Calculated properties

1. Al4Cu2Ir2Ru (I-4m2, no. 119): SevenNet-0 (machine-learned potential) E_form 0.0 eV per atom
2. MoPt5 (P-62m, no. 189): HSE (remark: doubtful: it includes the strain energy of another functional's geometry) E_form -0.2 eV per atom
3. KNb2O9Rb2Ta (P3m1, no. 156): DFT-LDA E_form -2.9 eV per atom
4. ZrTi2N4 (Cmcm): PET-OMat-S (machine-learned potential) E_form -1.5 eV per atom
5. BaPd2GaSb (P4/nmm): r²SCAN E_form -0.8 eV per atom
6. AlCuSe2 (P42/m, no. 84): HSE E_form -0.7 eV per atom
7. Al4Co3FeMn4 (I4mm, no. 107): r²SCAN (remark: doubtful: it relaxed to a cell whose proportions differ from the given one's by over 8%) E_form -0.2 eV per atom
8. Cl2OPdPt (C2/c, no. 15): HSE E_form -0.6 eV per atom
9. Hf3InTi12 (Imm2, no. 44): r²SCAN E_form 0.0 eV per atom
10. ordered Cd0.8Hg0.2Se0.2Te0.8 (Cm, no. 8): MACE-MPA-0 (machine-learned potential) E_form -0.5 eV per atom
11. Zn2ZrF8 (C2/m): r²SCAN E_form -3.2 eV per atom
12. AlIn3P4 (Cmce): GGA-PBEsol E_form 0.0 eV per atom
13. ordered Ba2SiTe3.5S0.5 (Pm, no. 6): r²SCAN E_form -1.4 eV per atom
14. Y3Ir (Pnma): HSE (remark: doubtful: it includes the strain energy of another functional's geometry) E_form -0.6 eV per atom
15. Ta3MoSi2 (Fmm2): DFT-LDA (remark: doubtful: it includes the strain energy of another functional's geometry) E_form -0.5 eV per atom
16. Ag3Al2Zn3 (C2/m, no. 12): GGA-PBEsol E_form 0.0 eV per atom
17. GaHfPdRu (I-4m2, no. 119): r²SCAN E_form -0.7 eV per atom
18. BaPdSi3 (I4mm, no. 107): r²SCAN E_form -0.5 eV per atom
19. GaI4Na3 (I4/mmm, no. 139): r²SCAN E_form -1.3 eV per atom
20. ordered CdS0.25Se0.5Te0.25 (Amm2, no. 38): PET-OMAD-S (machine-learned potential) E_form -0.5 eV per atom
21. Zr3Pt2PdZn3 (P-62m): MACE-MPA-0 (machine-learned potential) E_form -0.8 eV per atom
22. Hf2MgNi2 (P4/mbm, no. 127): MACE-MPA-0 (machine-learned potential) E_form -0.4 eV per atom
23. Ga2O7V2 (C2/m, no. 12): GGA-PBEsol E_form -2.1 eV per atom
24. Au6Ba2Ge3 (P-62m, no. 189): SG4 (remark: doubtful: it includes the strain energy of another functional's geometry) E_form -0.4 eV per atom
25. CaIn2O4 (Cmcm, no. 63): SevenNet-0 (machine-learned potential) E_form -2.0 eV per atom
26. IrKS2 (P-3m1, no. 164): MS-PBEl (remark: doubtful: it includes the strain energy of another functional's geometry) E_form -0.6 eV per atom
27. La2BiSn3O6Br3 (Cm): MACE-MPA-0 (machine-learned potential) E_form -2.1 eV per atom
28. PdAuIn (R-3m): HSE (remark: doubtful: it includes the strain energy of another functional's geometry) E_form -0.4 eV per atom
29. ordered BaMgAgAl0.25Ga0.75 (R3m, no. 160): PET-OMAD-S (machine-learned potential) E_form -0.2 eV per atom
30. Bi3InSe6 (P21/m): GGA-PBEsol E_form -0.3 eV per atom
31. Ca3MgN6Nb2 (P1, no. 1): MS1 E_form -1.2 eV per atom
32. ScCl2Br (C2/m): SCAN (remark: doubtful: it includes the strain energy of another functional's geometry) E_form -2.4 eV per atom